Computed values

alpha-cristobalite SiO₂ (101) (fluorine coverage: 4.9 atoms/nm²), recoil ejection of O from the surface, kick 50° from the outward normal at a random open azimuth to the O atom, which has 2 O-Si bonds to the surface and lies 1.42 Å below the highest atom, 1.63 nm² cell at 0 K; RPBE on r2SCAN geometries (remark: not checked against measurements); frozen-atom removal energy (to take neutral O far away with every atom frozen) 8.74 eV
gas-phase reaction BH2N(C(CH3)(NCH3))(CH3) → CH3NC(CH3)NCH2 + BH3; ωB97M(2)//PBE0-D3(BJ) (remark: not checked against measurements); reaction enthalpy at 298 K 264.7 kJ/mol
aqueous [WOF(OH)2(H2O)2], octahedral, doublet; B3LYP-D4/C-PCM with 12 explicit outer waters; mean bond length from W to F 1.980 Å; mean bond length from W to oxo 1.727 Å; mean bond length from W to hydroxide 1.973 Å; mean bond length from W to water 2.242 Å; number of hydrogen bonds donated to the outer waters 6; number of hydrogen bonds accepted from the outer waters 3
the aqueous cleavage of the Si-N bond of Si(NHSiH3)2(OH)-NHSiH3 (a cluster model of silicon nitride) by water (helped by H2PO4⁻), 3 further explicit waters, etchant at 1 mol/L, associative path; r2SCAN-D4/SMD//B3LYP-D4 (remark: this method missed its lab check; in ωB97M-V/SMD it lies below a neighboring minimum, so is no barrier from that side); Gibbs energy of the third transition state relative to the separated reactants (Si-N breaks, 25 °C) 34.4 kJ/mol
the gas-phase dissociation Se(OMe)⁻ → Se⁻ + OCH3; ωB97M-V//ωB97X-D3(BJ) (remark: not checked against measurements); dissociation energy at 0 K 2.16 eV
zinc-blende GeSi, W-for-Si substitution (WSi), ordered supercell, q = 0, 2 unpaired spins; PBEsol (partly with r2SCAN force constants) + T-matrix and Boltzmann transport (remark: the same calculation in r2SCAN missed its lab check; leaves out scattering by the defect's spin or reorientation; from a small supercell, whose images affect the defect strongly; the real, disordered material conducts heat much less well); threshold defect concentration (lowering the lattice thermal conductivity at 300 K by 10%) 6.7e+17 cm⁻³; threshold defect concentration (lowering the lattice thermal conductivity at 300 K by 50%) 2.4e+19 cm⁻³
O vacancy close to the interface of polar 4H-SiC surfaces with nitrided SiO₂, depth 4.6 Å in a-SiO₂ from interface 1, Si-face 4H-SiC(0001)/nitrided SiO₂, site bound to 2 Si; HISS (remark: one site in one model; the same calculation in HSE06 missed its lab check); transition level above valence band of 4H-SiC (+2/0) 0.31 eV
Cu [Fm-3m], isolated 1.86 nm thick (111) slab, 9 atomic layers thick, top surface covered by an ordered nitrogen overlayer at 9 atoms nm⁻²; RPBE on rescaled r2SCAN geometries (remark: this method missed its lab check on elements' work functions); work function (mean of the top and bottom faces) 5.46 eV
MgO (magnesium oxide), B at an interstitial site (Bᵢ), using elemental reference phases for the atomic chemical potentials; r2SCAN with HSE06 band edges (remark: a lower state may be missing; an unsure finite-size correction; not checked against measurements); formation energy with Fermi level in mid gap 4.25 eV; most stable charge with Fermi level in mid gap 3 e
amorphous Al2O3, reaction Al-O + H2O → Al-OH + H-O of one molecule with one Al-O bond, at one 1.72 Å bond picked for a low transition state, with the attacked Al bonded to 4 O, and the leaving O to 3 Al at angles of 127° and 148° to the bond, before the molecule comes; r2SCAN+rVV10 (remark: a learned potential made the glass); Bader charge of the attacked Al 2.48 e; Bader charge of the leaving O -1.66 e
adsorption system BHOC(CH₃)(CHC(CH₃)(O)) on rhodium (111); rev-vdW-DF2; longest O-C bond length within the adsorbate 1.42 Å; longest C-C bond length within the adsorbate 1.51 Å
calcium- and tantalum-codoped wurtzite GaN, with 25% and 12.5% of cation sites occupied, respectively, stress-free, single Ga₃₀Ca₁₂Ta₆N₄₈ special quasirandom structure, collective polarization reversal through the hexagonal-BN-like intermediate; PBEsol (remark: not checked against measurements); switching barrier 194.1 meV per formula unit; energy of the reversed state relative to the start, with the dopants left in place 12.0 meV per formula unit; spontaneous polarization (half the charge switched along c) 116.9 μC/cm²
a-In-Zn-O (cation ratio In:Zn = 1:2), O atom (bonded to 1 In and 3 Zn at 1.98 to 2.24 Å), quenched structure 2, no defects; LAK on r2SCAN geometries (remark: such values missed their lab check; a learned potential made the glass); quadrupole coupling C_Q of ¹⁷O 1.18 MHz
the gas-phase ligand exchange Ir(EtCp)(chd) + AlCl3 → Ir(chd)Cl + Al(EtCp)Cl2, chd: 1,3-cyclohexadiene; ωB97X-D3(BJ); transition-state entropy at 298 K and 1 bar (relative to the separated reactants, singlet path, step 1 of 2) -189.6 J/(mol K); zero-point contribution to the transition-state enthalpy (relative to the separated reactants, singlet path, step 1 of 2) 1.0 kJ/mol
wurtzite AlN [P63mc], Al on N's site, charge +1, spin 3/2, about C3v symmetry, nucleus: Al with 4 N at 1.88 to 2.12 Å and 4 Al at 2.39 to 2.61 Å, 2.39 Å from the atom with the most spin; PBEsol on HSE06 geometries; quadrupole coupling eQVzz/h of ²⁷Al 8.47 MHz; net spin on the atom (in its Voronoi cell) 0.126 electrons
Ru–Os pair (neutral atoms, isolated), zero of energy at infinitely separated atoms, lowest electronic state obtained; scalar-relativistic LDA (remark: not checked against measurements; lacks spin-orbit coupling, which matters here); interaction energy (1.8 Å apart) -4.589 eV; interaction energy (2 Å apart) -5.864 eV
a-BN (sp²), one He atom; PBE0-D3(BJ) on r2SCAN+rVV10 geometries (remark: not checked against measurements; the glass is a bond-switching model); solution energy at the lowest site (from the free gas, negative if bound, median over 5 cells) -0.05 eV
TiN(111) capped with a complete F layer in place of the next N layer, reaction F* + SiMe3(NMe2) → NMe2* + SiMe3F (SiMe3(NMe2) = (dimethylamino)trimethylsilane), at a gas pressure of 10 Pa, in a 0.93 nm² simulation cell; transition-state theory on optB88-vdW//r2SCAN+rVV10 (remark: r2SCAN+rVV10 missed its lab check on sticking probabilities; a higher saddle may lie on the way; a structure isn't fully relaxed); Arrhenius activation energy of the reaction from the adsorbed state (250 °C) 3.06 eV; log10 of the rate constant of the reaction from the adsorbed state in s⁻¹ (250 °C) -20.6; log10 of the reaction probability per collision (250 °C) -32.2
amorphous InGaZnO4 of low density (4.75 g/cm³), O atom (bonded to 1 In and 3 Zn; 2.96 Å from the defect) at interstitial H (charge -1; as H on metal; nearest metals Zn at 1.7 Å, In at 1.8 Å, Zn at 2.9 Å, In at 3.2 Å and Ga at 3.3 Å); r2SCAN (remark: such values missed their lab check; a learned potential made the glass; usually not the lowest form at this charge); quadrupole coupling C_Q of ¹⁷O -2.70 MHz; field-gradient asymmetry η 0.43
amorphous 2:1:1 indium-gallium-zinc oxide, Zn atom (neighbours O at 1.93, 2.00 and 2.02 Å; H at 1.70 Å; nearest metal Zn at 2.72 Å; 1.7 Å from the defect) at an O vacancy holding one H (charge -1; as H on metal; the missing O was bonded to 1 In, 1 Ga and 1 Zn; nearest metals Zn at 1.9 Å, In at 2.2 Å, Ga at 2.4 Å, Ga at 3.0 Å and Ga at 3.4 Å); LAK on r2SCAN geometries (remark: such values missed their lab check; a learned potential made the glass; metals trap two of the electrons, and in HSE06 such forms are almost never as stable as charge +1; includes a lasting rearrangement of the glass); quadrupole coupling C_Q of ⁶⁷Zn 18.6 MHz; field-gradient asymmetry η 0.88
splitting of RhBr(g) into atomic rhodium and atomic bromine; CCSD(T)//ωB97X-D3(BJ) (remark: not checked against measurements; includes a large, rough spin-orbit shift; a ground state's spin is unsure; an atom's spin-orbit lowering may be too small); bond dissociation energy at 0 K 3.03 eV
4H-SiC, B at an interstitial site (Bᵢ), 4H polytype, charge +2, spin 1/2, about C3v symmetry, nucleus: C with 4 Si at 1.88 to 1.90 Å, 4.22 Å from the atom with the most spin, mean of 3 alike; DD-PBE0 on HSE06 geometries; isotropic ¹³C hyperfine coupling a 24.9 MHz; axial ¹³C hyperfine coupling b (A∥ = a + 2b) 2.47 MHz; net spin on the atom (in its Voronoi cell) 0.025 electrons
Si, substitutional Pd paired with H at an interstitial site (Pd_Si–Hᵢ), total magnetic moment 0 μB for q = +1 and 1 μB for q = 0; HISS (remark: this method missed its lab check); transition level above valence band (+1/0) 0.57 eV; transition level below conduction band (+1/0) 0.85 eV
gas-phase reaction MoOF4 → MoOF3 + F; optB88-vdW//PBE0-D3(BJ); reaction enthalpy at 298 K 486.8 kJ/mol
amorphous Ta2O5 with 4.7 OH per nm², reaction C5H13O2Si* + H2O → C5H14O3Si + H* at a full inhibitor layer of trimethoxy(propyl)silane (bound by Si(nPr)(OMe)3 + H* → SiC5H13O2* + CH4O; 1.6 per nm²), 1.27 nm² cell; optB88-vdW//r2SCAN+rVV10 (remark: r2SCAN+rVV10 missed its lab check on layers' densities and losses; one patch of a glass that a learned potential made; other bonds change too; the slab has a lower form); activation barrier (from the adsorbed state) 2.54 eV; transition-state energy (relative to the separated reactants) 2.00 eV; reaction energy (from the separated reactants to the adsorbed products) -0.15 eV; reaction energy (from the separated reactants to the separated products) 1.70 eV; desorption energy of the gaseous product 1.85 eV
the gas-phase reaction Si(OMe)3(O2CH) → Si(OMe)3 + O2CH; a collision-limit estimate on PBE0-D3(BJ) (remark: not checked against measurements); log10 of an upper bound on the high-pressure rate constant in s⁻¹ (200 °C) -35.9; log10 of an upper bound on the high-pressure rate constant in s⁻¹ (300 °C) -26.2; log10 of an upper bound on the high-pressure rate constant in s⁻¹ (400 °C) -19.5
amorphous 1:2:1 indium-gallium-zinc oxide, In atom (bonded to 5 O; 3.61 Å from the defect) at an O vacancy (charge +2; the missing O was bonded to 2 Ga and 1 Zn; nearest metals Zn at 2.2 Å, Ga at 2.3 Å, Ga at 2.6 Å, Zn at 3.3 Å and Zn at 3.5 Å); r2SCAN (remark: such values missed their lab check, which had only other elements; a learned potential made the glass); quadrupole coupling C_Q of ¹¹⁵In 310 MHz; field-gradient asymmetry η 0.69
bare bixbyite In2O3(111), etch step CF4(g) → CF3 (on 1 O) + F (on 2 In) (CF4 breaking its C-F bond), 1.78 nm² cell; r2SCAN+rVV10 (remark: not checked against measurements); activation barrier (from the adsorbed state) 2.01 eV; transition-state energy (relative to the separated reactants) 1.67 eV; reverse barrier 3.99 eV; overall barrier (largest rise from any state to a later one) 2.01 eV
interstitial-type H defect near the boundary of non-crystalline HfO₂ on non-crystalline Al₂O₃, distance to interface 2 = 1.9 Å, in a-Al₂O₃, CN(O) = 1 at q = +1, CN(Hf) = 2 at q = -1, EF - E_VBM(a-HfO₂) = 0, μ referenced to H₂ molecules; HISS (remark: one site in one model; the H stays a proton, with its electrons on the stack's own atoms; not checked against measurements); formation energy (charge 0) 1.81 eV
surface decomposition of SiH₃OCH₃* to SiH₂OCH₃* + H* on the Si termination of TaSi₂(10-12); harmonic transition-state theory on RPBE//rev-vdW-DF2 (remark: the surface itself rearranges); log10 of the backward rate constant in s⁻¹ (300 °C, per site at unit coverages) 8.9
OH_ads → H_ads + O_ads on the Si termination of C49-TiSi₂(021) (unit cell with a < c < b); harmonic transition-state theory on rev-vdW-DF2 (remark: this method missed its lab check on barriers); log10 of the forward rate constant in s⁻¹ (200 °C) 5.5; log10 of the forward rate constant in s⁻¹ (300 °C) 6.8; log10 of the forward rate constant in s⁻¹ (400 °C) 7.7; log10 of the backward rate constant in s⁻¹ (300 °C, per site at unit coverages) 2.5
O interstitial in amorphous In-Ga-Zn-O (In:Ga:Zn = 1:3:2), O_a–O_b peroxo species when q = 0, r(O_a–Ga) = 1.96 Å, r(O_a–Zn) = 2.13 Å, r(O_b–Ga) = 1.94, 2.19 Å; r2SCAN (remark: a learned potential made the glass; not checked against measurements, and a related check on crystals missed; the RPA puts such levels lower in energy; one site in one model); transition level below conduction band (0/-2) 0.89 eV